DFT results

Within r²SCAN+rVV10, PtRhSe4 in C2/m is found to have a field gradient Vzz (Rh) of 3.58 ×10²¹ V/m² and a field gradient's asymmetry (Rh) of 0.21.
monoclinic Au6Mg2Sc in C2/c was studied in r2SCAN meta-GGA, where its field gradient Vzz (Sc) equals 1.08 ×10²¹ V/m², its field gradient's asymmetry (Sc) equals 0.46, its quadrupole coupling size (Sc) equals 5.73 MHz, its highest NQR line (Sc) equals 1.20 MHz, its field gradient Vzz (Mg) equals -0.32 ×10²¹ V/m² and its field gradient's asymmetry (Mg) equals 0.91.